| Crystal | Symmetry | System | Theory | Remark | Result |
|---|---|---|---|---|---|
| ZnGaInO$_4$ | P2/m, No. 10 | Si–vacancy complex (Si$_\text{Ga}$–V$_\text{Ga}$), Ga and Zn ordered in rows, charge -1, spin 1/2, about C1 symmetry, nucleus: O with 2 Ga at 1.89 to 2.20 Å and 2 Zn at 1.98 to 1.99 Å, 2.55 Å from the atom with the most spin | r2SCAN on HSE06 geometries | this charge is never the stable one; the sign means little, as η is near 1 | quadrupole coupling eQVzz/h of ¹⁷O 3.23 MHz |
| wurtzite GaN with La on 8.33% of the cation sites | - | (0001) film at -3% biaxial strain, one quasi-random Ga44La4N48 cell, lowest unconstrained path found for polarization reversal in 48 formula units | PBEsol | not checked against measurements | switching barrier 88.3 meV per formula unit |